DFT results

According to RPBE//rev-vdW-DF2, the reaction Si3H8* → SiH3SiH2SiH2* + H* on Si-terminated NbSi2(10-12) precovered with 13.7 Si per nm² (1.53 nm² cell) (remark: not checked against measurements; the layer has a lower arrangement that the search missed) has a reaction energy (each species adsorbed separately) of -0.92 eV.